Relaxed structures from a DFT study of Ru at the coincidence interface of Rh(111) with Si-terminated 3C-SiC(111)

They can include metastable forms and reference structures, such as a clean host or a free molecule. Learned potentials proposed many of the starting structures, and made any amorphous part.

A periodic cell (C36Rh83RuSi36), relaxed in r2SCAN with the first 30 atoms held:
156
Lattice="8.0618 4.6545 0 -8.0618 4.6545 0 0 0 25.4217" pbc="T T T"
Si -5.378 3.107 21.382
Si -0.003 3.106 21.382
Si 5.372 3.107 21.382
Si -2.696 4.651 21.382
Si 2.679 4.651 21.382
Si 8.053 4.651 21.382
Si -5.375 6.2 21.382
Si 0 6.201 21.382
Si 5.374 6.201 21.382
C -4.483 4.653 21.872
C 0.892 4.653 21.872
C 6.267 4.653 21.872
C 0.892 1.55 22.005
C -1.796 3.102 22.023
C 3.579 3.101 22.023
C -1.795 6.204 22.005
C 3.579 6.204 22.005
C 0.892 7.756 22.023
Rh -3.145 2.312 23.864
Rh -0.437 2.327 23.864
Rh 2.23 2.311 23.864
Rh -7.18 4.664 23.864
Rh -4.483 4.653 23.932
Rh -1.805 4.665 23.864
Rh 0.892 4.653 23.932
Rh 3.57 4.665 23.864
Rh 6.267 4.653 23.932
Rh -3.124 6.982 23.864
Rh -0.458 6.966 23.864
Rh 2.251 6.982 23.864
Rh 0.891 1.552 0.599
Rh -1.795 6.206 0.599
Rh 3.579 6.208 0.599
Rh -1.8 1.564 0.659
Rh -5.836 3.869 0.66
Rh -3.125 3.876 0.66
Rh -0.461 3.868 0.66
Rh 2.25 3.876 0.66
Rh 4.913 3.868 0.661
Rh -4.487 6.219 0.66
Rh 0.888 6.219 0.659
Rh -0.438 8.53 0.66
Rh -0.449 0.779 2.826
Rh -4.482 3.101 2.825
Rh 0.893 3.103 2.828
Rh -5.827 5.432 2.829
Rh -3.138 5.433 2.829
Rh -0.455 5.433 2.826
Rh 2.237 5.432 2.829
Rh 4.921 5.431 2.829
Rh -1.796 7.758 2.828
Rh -1.795 3.104 2.859
Rh 3.579 3.103 2.861
Rh 0.892 7.758 2.859
Rh -3.141 2.33 5.034
Rh -0.45 2.328 5.034
Rh 2.235 2.331 5.037
Rh -7.167 4.66 5.035
Rh -4.483 4.654 5.028
Rh -1.794 4.659 5.034
Rh 0.89 4.657 5.029
Rh 3.581 4.658 5.038
Rh 6.269 4.657 5.029
Rh -3.139 6.982 5.038
Rh -0.455 6.986 5.034
Rh 2.236 6.98 5.035
Rh -1.788 1.551 7.224
Rh 0.887 1.553 7.243
Rh -5.827 3.893 7.224
Rh -3.146 3.879 7.224
Rh -0.452 3.891 7.225
Rh 2.239 3.871 7.243
Rh 4.911 3.886 7.243
Rh -4.474 6.219 7.242
Rh -1.79 6.206 7.243
Rh 0.902 6.205 7.223
Rh 3.58 6.215 7.243
Rh -0.46 8.531 7.224
Rh -0.464 0.762 9.424
Rh -4.491 3.126 9.422
Rh -1.796 3.107 9.383
Rh 0.899 3.12 9.428
Ru 3.579 3.107 9.4
Rh -5.803 5.446 9.423
Rh -3.152 5.432 9.428
Rh -0.43 5.432 9.424
Rh 2.235 5.408 9.425
Rh 4.933 5.422 9.428
Rh -1.817 7.775 9.423
Rh 0.892 7.762 9.382
Rh -3.126 2.322 11.582
Rh 2.241 2.32 11.582
Rh -0.447 2.351 11.581
Rh -7.188 4.654 11.581
Rh -1.81 4.655 11.582
Rh 3.567 4.662 11.582
Rh -3.129 6.998 11.581
Rh -0.437 6.974 11.581
Rh 2.241 7.008 11.58
Rh -4.482 4.662 11.766
Rh 0.894 4.661 11.771
Rh 6.267 4.661 11.771
Si -2.719 1.6 13.798
Si 2.661 1.598 13.802
Si -0.033 3.054 13.8
Si 2.734 4.649 13.803
Si -8.009 4.655 13.799
Si -2.636 4.653 13.799
Si -0.034 6.255 13.799
Si -2.722 7.715 13.803
Si 2.655 7.707 13.8
C -4.482 4.652 14.348
C 0.889 4.654 14.348
C 6.267 4.656 14.348
C 0.894 1.552 14.496
C -1.796 3.102 14.499
C 3.579 3.102 14.503
C -1.798 6.207 14.496
C 3.578 6.202 14.496
C 0.891 7.757 14.499
Si -4.483 4.653 16.314
Si 0.891 4.654 16.314
Si 6.267 4.654 16.314
Si 0.893 1.551 16.362
Si -1.796 3.102 16.363
Si 3.579 3.102 16.366
Si -1.797 6.206 16.362
Si 3.579 6.204 16.362
Si 0.892 7.756 16.363
C -0.905 1.54 16.963
C -3.594 3.111 16.963
C 1.781 3.113 16.964
C -6.262 4.654 16.964
C -0.889 4.654 16.963
C 4.487 4.654 16.964
C -3.593 6.194 16.965
C 1.781 6.194 16.963
C -0.906 7.767 16.963
Si -0.904 1.543 18.859
Si -3.592 3.109 18.859
Si 1.782 3.109 18.86
Si -6.266 4.654 18.859
Si -0.891 4.654 18.859
Si 4.484 4.654 18.86
Si -3.591 6.197 18.86
Si 1.783 6.197 18.859
Si -0.905 7.763 18.859
C -2.697 1.563 19.474
C 2.677 1.563 19.474
C -0.012 3.09 19.474
C -8.052 4.652 19.474
C -2.677 4.652 19.474
C 2.698 4.652 19.474
C -0.01 6.217 19.473
C -2.699 7.744 19.474
C 2.675 7.744 19.473

A periodic cell (C36Rh83RuSi36), relaxed in r2SCAN with the first 30 atoms held:
156
Lattice="8.0618 4.6545 0 -8.0618 4.6545 0 0 0 25.4217" pbc="T T T"
Si -5.378 3.107 21.382
Si -0.003 3.106 21.382
Si 5.372 3.107 21.382
Si -2.696 4.651 21.382
Si 2.679 4.651 21.382
Si 8.053 4.651 21.382
Si -5.375 6.2 21.382
Si 0 6.201 21.382
Si 5.374 6.201 21.382
C -4.483 4.653 21.872
C 0.892 4.653 21.872
C 6.267 4.653 21.872
C 0.892 1.55 22.005
C -1.796 3.102 22.023
C 3.579 3.101 22.023
C -1.795 6.204 22.005
C 3.579 6.204 22.005
C 0.892 7.756 22.023
Rh -3.145 2.312 23.864
Rh -0.437 2.327 23.864
Rh 2.23 2.311 23.864
Rh -7.18 4.664 23.864
Rh -4.483 4.653 23.932
Rh -1.805 4.665 23.864
Rh 0.892 4.653 23.932
Rh 3.57 4.665 23.864
Rh 6.267 4.653 23.932
Rh -3.124 6.982 23.864
Rh -0.458 6.966 23.864
Rh 2.251 6.982 23.864
Rh 0.889 1.552 0.597
Rh -1.798 6.206 0.596
Rh 3.577 6.207 0.596
Rh -1.802 1.564 0.659
Rh -5.838 3.868 0.66
Rh -3.127 3.876 0.661
Rh -0.464 3.868 0.659
Rh 2.247 3.877 0.662
Rh 4.91 3.868 0.659
Rh -4.49 6.219 0.66
Rh 0.885 6.219 0.659
Rh -0.441 8.53 0.662
Rh -0.454 0.777 2.828
Rh -4.487 3.102 2.827
Rh 0.888 3.101 2.827
Rh -5.832 5.431 2.829
Rh -3.143 5.433 2.829
Rh -0.458 5.431 2.828
Rh 2.232 5.431 2.827
Rh 4.917 5.431 2.828
Rh -1.798 7.758 2.825
Rh -1.8 3.103 2.856
Rh 3.575 3.102 2.859
Rh 0.888 7.758 2.858
Rh -3.147 2.33 5.032
Rh -0.461 2.327 5.026
Rh 2.228 2.329 5.036
Rh -7.173 4.658 5.037
Rh -4.49 4.655 5.035
Rh -1.8 4.658 5.034
Rh 0.885 4.653 5.034
Rh 3.575 4.656 5.035
Rh 6.261 4.654 5.035
Rh -3.142 6.981 5.029
Rh -0.459 6.984 5.034
Rh 2.23 6.976 5.027
Rh -1.792 1.551 7.223
Rh -5.837 3.899 7.236
Rh -3.148 3.873 7.219
Rh -0.46 3.888 7.224
Rh 2.221 3.88 7.222
Rh 4.913 3.889 7.226
Rh -4.492 6.199 7.238
Rh -1.804 6.206 7.246
Rh 0.894 6.206 7.223
Rh 3.573 6.209 7.245
Rh -0.47 8.527 7.224
Rh 0.892 1.548 7.255
Rh -0.454 0.763 9.422
Rh -4.505 3.129 9.415
Rh -1.802 3.106 9.385
Rh 0.882 3.108 9.422
Rh 3.565 3.096 9.386
Ru -5.812 5.437 9.429
Rh -3.169 5.419 9.418
Rh -0.44 5.432 9.424
Rh 2.222 5.42 9.421
Rh 4.936 5.434 9.425
Rh -1.813 7.775 9.422
Rh 0.889 7.772 9.385
Rh -3.136 2.319 11.587
Rh 2.239 2.317 11.58
Rh -0.456 2.352 11.59
Rh -7.202 4.647 11.573
Rh -1.829 4.653 11.589
Rh 3.549 4.657 11.584
Rh -3.138 7.007 11.59
Rh -0.451 6.972 11.585
Rh 2.233 7.006 11.59
Rh -4.503 4.668 11.698
Rh 0.882 4.663 11.739
Rh 6.26 4.661 11.762
Si -2.719 1.601 13.803
Si 2.659 1.591 13.8
Si -0.031 3.055 13.805
Si -8.01 4.657 13.805
Si -2.635 4.653 13.806
Si 2.738 4.655 13.803
Si -0.031 6.254 13.802
Si -2.718 7.707 13.804
Si 2.658 7.709 13.804
C 0.892 4.654 14.349
C 6.266 4.654 14.348
C -4.479 4.65 14.354
C 0.894 1.551 14.501
C -1.794 3.101 14.505
C 3.578 3.1 14.498
C -1.794 6.205 14.503
C 3.58 6.205 14.502
C 0.893 7.758 14.5
Si -4.481 4.652 16.316
Si 0.892 4.654 16.315
Si 6.266 4.653 16.316
Si 0.893 1.55 16.365
Si -1.795 3.101 16.368
Si 3.579 3.101 16.364
Si -1.795 6.205 16.366
Si 3.58 6.205 16.366
Si 0.892 7.757 16.365
C -0.905 1.539 16.966
C -3.592 3.111 16.968
C 1.782 3.112 16.966
C -6.261 4.654 16.966
C -0.887 4.653 16.967
C 4.487 4.653 16.965
C -3.592 6.194 16.966
C 1.782 6.194 16.965
C -0.906 7.767 16.966
Si -0.903 1.542 18.861
Si -3.591 3.109 18.861
Si 1.783 3.109 18.86
Si -6.265 4.653 18.86
Si -0.891 4.653 18.861
Si 4.484 4.653 18.86
Si -3.591 6.197 18.86
Si 1.784 6.197 18.86
Si -0.904 7.764 18.86
C -2.697 1.562 19.475
C 2.677 1.563 19.475
C -0.012 3.089 19.475
C -8.051 4.652 19.475
C -2.677 4.652 19.475
C 2.698 4.652 19.474
C -0.01 6.217 19.474
C -2.699 7.744 19.475
C 2.676 7.744 19.475

A periodic cell (C36Rh83RuSi36), relaxed in r2SCAN with the first 30 atoms held:
156
Lattice="8.0618 4.6545 0 -8.0618 4.6545 0 0 0 25.4217" pbc="T T T"
Si -5.378 3.107 21.382
Si -0.003 3.106 21.382
Si 5.372 3.107 21.382
Si -2.696 4.651 21.382
Si 2.679 4.651 21.382
Si 8.053 4.651 21.382
Si -5.375 6.2 21.382
Si 0 6.201 21.382
Si 5.374 6.201 21.382
C -4.483 4.653 21.872
C 0.892 4.653 21.872
C 6.267 4.653 21.872
C 0.892 1.55 22.005
C -1.796 3.102 22.023
C 3.579 3.101 22.023
C -1.795 6.204 22.005
C 3.579 6.204 22.005
C 0.892 7.756 22.023
Rh -3.145 2.312 23.864
Rh -0.437 2.327 23.864
Rh 2.23 2.311 23.864
Rh -7.18 4.664 23.864
Rh -4.483 4.653 23.932
Rh -1.805 4.665 23.864
Rh 0.892 4.653 23.932
Rh 3.57 4.665 23.864
Rh 6.267 4.653 23.932
Rh -3.124 6.982 23.864
Rh -0.458 6.966 23.864
Rh 2.251 6.982 23.864
Rh 0.891 1.553 0.597
Rh -1.795 6.207 0.597
Rh 3.578 6.207 0.597
Rh -1.8 1.565 0.66
Rh -5.836 3.869 0.661
Rh -3.125 3.876 0.66
Rh -0.461 3.869 0.662
Rh 2.249 3.876 0.662
Rh 4.913 3.868 0.66
Rh -4.487 6.219 0.66
Rh 0.888 6.219 0.661
Rh -0.437 8.531 0.661
Rh -0.451 0.778 2.828
Rh -4.482 3.103 2.826
Rh 0.892 3.103 2.829
Rh -5.828 5.432 2.828
Rh -3.138 5.433 2.827
Rh -0.453 5.432 2.83
Rh 2.237 5.433 2.83
Rh 4.921 5.432 2.828
Rh -1.795 7.757 2.827
Rh -1.796 3.103 2.86
Rh 3.58 3.103 2.86
Rh 0.892 7.758 2.86
Rh -3.139 2.332 5.031
Rh -0.451 2.327 5.035
Rh 2.233 2.331 5.035
Rh -7.168 4.656 5.032
Rh -4.483 4.656 5.035
Rh -1.793 4.659 5.035
Rh 0.892 4.656 5.037
Rh 3.581 4.659 5.035
Rh 6.266 4.656 5.036
Rh -3.141 6.982 5.031
Rh -0.454 6.984 5.034
Rh 2.236 6.98 5.035
Rh -1.787 1.552 7.226
Rh 0.892 1.552 7.242
Rh -5.828 3.891 7.226
Rh -3.146 3.877 7.225
Rh -0.453 3.891 7.229
Rh 2.228 3.877 7.229
Rh 4.921 3.891 7.227
Rh -4.474 6.206 7.225
Rh -1.798 6.211 7.241
Rh 0.9 6.206 7.228
Rh 3.583 6.211 7.241
Rh -0.458 8.531 7.227
Rh -0.462 0.767 9.432
Rh -4.494 3.12 9.426
Rh -1.802 3.105 9.385
Rh 0.883 3.127 9.436
Rh 3.584 3.102 9.385
Rh -5.808 5.436 9.427
Rh -3.145 5.416 9.427
Rh -0.43 5.43 9.437
Rh 2.222 5.416 9.438
Rh 4.938 5.431 9.431
Rh -1.801 7.775 9.431
Rh 0.893 7.767 9.386
Rh -3.127 2.319 11.586
Rh 2.246 2.328 11.591
Rh -0.441 2.359 11.582
Rh -7.186 4.654 11.585
Rh -1.804 4.653 11.59
Rh 3.552 4.655 11.583
Rh -3.134 7.004 11.586
Rh -0.435 6.964 11.583
Rh 2.236 6.998 11.59
Ru 0.893 4.66 11.686
Rh -4.482 4.661 11.767
Rh 6.268 4.66 11.771
Si -2.72 1.6 13.801
Si 2.655 1.6 13.802
Si -0.035 3.049 13.801
Si -8.009 4.654 13.801
Si -2.636 4.654 13.803
Si 2.746 4.654 13.8
Si -0.036 6.26 13.8
Si -2.719 7.708 13.802
Si 2.655 7.709 13.804
C -4.483 4.654 14.35
C 0.892 4.654 14.32
C 6.266 4.654 14.347
C 0.892 1.551 14.502
C -1.796 3.102 14.503
C 3.58 3.102 14.503
C -1.796 6.206 14.502
C 3.579 6.206 14.502
C 0.891 7.758 14.503
Si -4.483 4.654 16.315
Si 0.892 4.654 16.305
Si 6.266 4.654 16.314
Si 0.891 1.55 16.365
Si -1.796 3.101 16.366
Si 3.58 3.102 16.366
Si -1.796 6.206 16.365
Si 3.58 6.205 16.365
Si 0.891 7.757 16.366
C -0.906 1.54 16.966
C -3.593 3.113 16.966
C 1.78 3.114 16.962
C -6.262 4.654 16.966
C -0.886 4.654 16.962
C 4.487 4.654 16.966
C -3.593 6.194 16.966
C 1.781 6.193 16.962
C -0.907 7.767 16.966
Si -0.904 1.542 18.86
Si -3.592 3.109 18.86
Si 1.782 3.11 18.859
Si -6.266 4.654 18.86
Si -0.89 4.654 18.859
Si 4.484 4.654 18.86
Si -3.591 6.197 18.86
Si 1.783 6.196 18.859
Si -0.905 7.764 18.86
C -2.698 1.563 19.474
C 2.676 1.563 19.473
C -0.012 3.09 19.473
C -8.052 4.652 19.474
C -2.676 4.652 19.473
C 2.698 4.652 19.473
C -0.01 6.217 19.473
C -2.699 7.744 19.474
C 2.675 7.744 19.473

A periodic cell (C36Rh83RuSi36), relaxed in r2SCAN with the first 30 atoms held:
156
Lattice="8.0618 4.6545 0 -8.0618 4.6545 0 0 0 25.4217" pbc="T T T"
Si -5.378 3.107 21.382
Si -0.003 3.106 21.382
Si 5.372 3.107 21.382
Si -2.696 4.651 21.382
Si 2.679 4.651 21.382
Si 8.053 4.651 21.382
Si -5.375 6.2 21.382
Si 0 6.201 21.382
Si 5.374 6.201 21.382
C -4.483 4.653 21.872
C 0.892 4.653 21.872
C 6.267 4.653 21.872
C 0.892 1.55 22.005
C -1.796 3.102 22.023
C 3.579 3.101 22.023
C -1.795 6.204 22.005
C 3.579 6.204 22.005
C 0.892 7.756 22.023
Rh -3.145 2.312 23.864
Rh -0.437 2.327 23.864
Rh 2.23 2.311 23.864
Rh -7.18 4.664 23.864
Rh -4.483 4.653 23.932
Rh -1.805 4.665 23.864
Rh 0.892 4.653 23.932
Rh 3.57 4.665 23.864
Rh 6.267 4.653 23.932
Rh -3.124 6.982 23.864
Rh -0.458 6.966 23.864
Rh 2.251 6.982 23.864
Rh 0.891 1.552 0.597
Rh -1.796 6.207 0.596
Rh 3.579 6.207 0.596
Rh -1.8 1.565 0.658
Rh -5.836 3.869 0.659
Rh -3.125 3.876 0.659
Rh -0.461 3.868 0.659
Rh 2.249 3.877 0.66
Rh 4.912 3.868 0.659
Rh -4.487 6.219 0.659
Rh 0.887 6.219 0.658
Rh -0.438 8.531 0.659
Rh -0.451 0.778 2.827
Rh -4.482 3.103 2.824
Rh 0.892 3.103 2.826
Rh -5.828 5.432 2.828
Rh -3.138 5.433 2.827
Rh -0.454 5.432 2.825
Rh 2.236 5.433 2.828
Rh 4.921 5.432 2.826
Rh -1.796 7.757 2.825
Rh -1.795 3.103 2.856
Rh 3.579 3.103 2.857
Rh 0.891 7.758 2.856
Rh -3.142 2.331 5.031
Rh -0.451 2.328 5.032
Rh 2.233 2.33 5.032
Rh -7.167 4.658 5.032
Rh -4.484 4.656 5.033
Rh -1.796 4.66 5.027
Rh 0.89 4.655 5.032
Rh 3.581 4.657 5.033
Rh 6.269 4.657 5.027
Rh -3.139 6.982 5.033
Rh -0.454 6.985 5.031
Rh 2.236 6.977 5.025
Rh -1.788 1.552 7.221
Rh 0.892 1.553 7.243
Rh -5.829 3.888 7.216
Rh -3.147 3.878 7.222
Rh -0.457 3.893 7.217
Rh 2.228 3.876 7.221
Rh 4.923 3.893 7.217
Rh -4.476 6.206 7.222
Rh -1.796 6.209 7.241
Rh 0.9 6.207 7.221
Rh 3.578 6.209 7.241
Rh -0.458 8.532 7.222
Rh -0.468 0.761 9.421
Rh -4.492 3.12 9.42
Rh -1.796 3.106 9.385
Rh 0.88 3.122 9.433
Rh 3.574 3.103 9.391
Rh -5.805 5.44 9.444
Rh -3.139 5.416 9.421
Rh -0.435 5.434 9.421
Rh 2.226 5.425 9.42
Rh 4.937 5.433 9.424
Rh -1.806 7.775 9.421
Rh 0.892 7.763 9.385
Ru 2.253 2.324 11.503
Rh -3.128 2.32 11.585
Rh -0.438 2.347 11.587
Rh 3.553 4.644 11.584
Rh -7.19 4.663 11.583
Rh -1.815 4.652 11.585
Rh -3.145 7.005 11.585
Rh -0.438 6.97 11.587
Rh 2.241 7.007 11.585
Rh 6.264 4.659 11.748
Rh 0.897 4.642 11.764
Rh -4.498 4.677 11.764
Si -2.719 1.598 13.801
Si 2.655 1.6 13.794
Si -0.031 3.054 13.807
Si -8.01 4.656 13.802
Si -2.635 4.654 13.804
Si 2.739 4.655 13.805
Si -0.032 6.255 13.803
Si -2.719 7.709 13.803
Si 2.656 7.708 13.804
C -4.481 4.652 14.35
C 0.891 4.655 14.349
C 6.266 4.654 14.349
C 0.893 1.552 14.502
C -1.795 3.102 14.502
C 3.579 3.103 14.502
C -1.795 6.206 14.502
C 3.58 6.205 14.501
C 0.892 7.758 14.502
Si -4.482 4.654 16.315
Si 0.892 4.654 16.317
Si 6.266 4.654 16.315
Si 0.893 1.551 16.365
Si -1.795 3.102 16.366
Si 3.578 3.102 16.365
Si -1.795 6.205 16.366
Si 3.58 6.205 16.366
Si 0.892 7.757 16.366
C -0.905 1.54 16.966
C -3.593 3.113 16.966
C 1.781 3.113 16.966
C -6.262 4.654 16.966
C -0.887 4.654 16.966
C 4.487 4.654 16.966
C -3.593 6.194 16.966
C 1.782 6.195 16.966
C -0.906 7.767 16.966
Si -0.904 1.542 18.86
Si -3.592 3.109 18.86
Si 1.783 3.109 18.861
Si -6.265 4.654 18.86
Si -0.891 4.653 18.861
Si 4.484 4.653 18.86
Si -3.591 6.197 18.86
Si 1.783 6.197 18.86
Si -0.904 7.764 18.86
C -2.698 1.563 19.475
C 2.677 1.563 19.475
C -0.012 3.09 19.475
C -8.051 4.652 19.475
C -2.677 4.652 19.475
C 2.698 4.652 19.475
C -0.01 6.217 19.475
C -2.699 7.744 19.475
C 2.675 7.744 19.475

A slab (C36Rh84RuSi36, net moment 2 μB), relaxed in r2SCAN with the first 30 atoms held:
157
Lattice="8.0618 4.6545 0 -8.0618 4.6545 0 0 0 36.14" pbc="T T F"
Si -5.377 3.107 14.035
Si -0.003 3.106 14.035
Si 5.372 3.107 14.035
Si -2.696 4.651 14.035
Si 2.679 4.651 14.035
Si 8.054 4.651 14.035
Si -5.374 6.2 14.035
Si 0 6.201 14.035
Si 5.375 6.201 14.035
C -4.483 4.653 14.525
C 0.892 4.653 14.525
C 6.267 4.653 14.525
C 0.892 1.55 14.658
C -1.795 3.102 14.677
C 3.579 3.101 14.677
C -1.795 6.204 14.658
C 3.579 6.204 14.658
C 0.892 7.756 14.677
Rh -3.145 2.312 16.517
Rh -0.436 2.327 16.517
Rh 2.23 2.311 16.517
Rh -7.179 4.664 16.517
Rh -1.804 4.665 16.517
Rh 3.57 4.665 16.517
Rh -3.123 6.982 16.517
Rh -0.457 6.966 16.517
Rh 2.251 6.982 16.517
Rh -4.483 4.653 16.585
Rh 0.892 4.653 16.585
Rh 6.267 4.653 16.585
Ru 0.892 1.549 5.009
Si 0.021 0.04 6.539
Si -2.685 1.55 6.461
Si 2.635 1.55 6.539
Si 0.02 3.059 6.539
Si 2.681 4.647 6.461
Si -2.686 4.66 6.474
Si -0.013 6.205 6.474
Si -2.687 7.747 6.474
Si 2.68 7.761 6.461
C -1.787 3.102 7.068
C 3.577 3.094 7.068
C 0.887 4.647 7.064
C -4.485 4.66 7.064
C 6.274 4.651 7.064
C -1.795 6.204 7.092
C 3.579 6.204 7.063
C 0.887 7.761 7.068
C 0.892 1.55 7.253
Si -1.792 3.101 8.993
Si 3.578 3.099 8.993
Si -4.484 4.655 8.988
Si 0.891 4.65 8.988
Si 6.269 4.653 8.988
Si -1.795 6.204 8.995
Si 3.579 6.204 8.976
Si 0.891 7.758 8.993
Si 0.892 1.55 9.081
C -0.91 1.547 9.627
C -3.588 3.103 9.591
C 1.791 3.112 9.627
C -6.266 4.644 9.627
C -0.896 4.652 9.603
C 4.478 4.653 9.591
C -3.589 6.202 9.603
C 1.787 6.202 9.591
C -0.9 7.759 9.602
Si -0.908 1.547 11.524
Si -3.588 3.103 11.505
Si 1.79 3.11 11.524
Si -6.267 4.647 11.524
Si -0.896 4.652 11.51
Si 4.478 4.653 11.505
Si -3.589 6.202 11.51
Si 1.787 6.202 11.505
Si -0.901 7.758 11.51
C -2.701 1.56 12.119
C 2.68 1.56 12.121
C -0.01 3.092 12.121
C -8.054 4.651 12.121
C -2.68 4.651 12.115
C 2.697 4.656 12.119
C -0.007 6.214 12.115
C -2.698 7.747 12.115
C 2.68 7.742 12.119
Rh 0.888 1.547 18.669
Rh -1.803 1.561 18.736
Rh -5.839 3.865 18.736
Rh -3.129 3.871 18.736
Rh -0.465 3.865 18.735
Rh 2.245 3.871 18.736
Rh 4.91 3.866 18.735
Rh -4.49 6.216 18.736
Rh -1.799 6.202 18.67
Rh 0.884 6.216 18.736
Rh 3.575 6.202 18.67
Rh -0.442 8.525 18.736
Rh -0.458 0.771 20.903
Rh -4.49 3.095 20.903
Rh -1.802 3.097 20.933
Rh 0.885 3.095 20.903
Rh 3.572 3.097 20.933
Rh -5.835 5.425 20.904
Rh -3.145 5.425 20.903
Rh -0.461 5.425 20.904
Rh 2.229 5.425 20.903
Rh 4.914 5.425 20.904
Rh -1.802 7.75 20.903
Rh 0.885 7.752 20.933
Rh -3.15 2.321 23.107
Rh -0.46 2.318 23.107
Rh 2.224 2.321 23.107
Rh -7.178 4.649 23.107
Rh -4.492 4.647 23.11
Rh -1.803 4.649 23.107
Rh 0.883 4.647 23.11
Rh 3.571 4.649 23.107
Rh 6.257 4.647 23.11
Rh -3.148 6.972 23.107
Rh -0.463 6.975 23.107
Rh 2.227 6.972 23.107
Rh -1.807 1.542 25.315
Rh 0.88 1.543 25.309
Rh -5.838 3.871 25.314
Rh -3.152 3.87 25.315
Rh -0.464 3.871 25.314
Rh 2.223 3.87 25.315
Rh 4.911 3.871 25.314
Rh -4.494 6.197 25.315
Rh -1.807 6.198 25.309
Rh 0.88 6.197 25.315
Rh 3.567 6.198 25.309
Rh -0.465 8.524 25.315
Rh -0.463 0.767 27.492
Rh -4.495 3.094 27.492
Rh -1.807 3.094 27.493
Rh 0.879 3.094 27.492
Rh 3.567 3.094 27.493
Rh -5.839 5.422 27.492
Rh -3.15 5.422 27.492
Rh -0.464 5.422 27.492
Rh 2.225 5.422 27.492
Rh 4.91 5.422 27.492
Rh -1.808 7.748 27.492
Rh 0.88 7.749 27.493
Rh -3.155 2.316 29.645
Rh -0.466 2.316 29.645
Rh 2.219 2.316 29.645
Rh -7.185 4.646 29.645
Rh -4.497 4.644 29.645
Rh -1.811 4.646 29.645
Rh 0.877 4.644 29.645
Rh 3.564 4.646 29.645
Rh 6.252 4.644 29.645
Rh -3.153 6.971 29.645
Rh -0.468 6.97 29.645
Rh 2.222 6.971 29.645
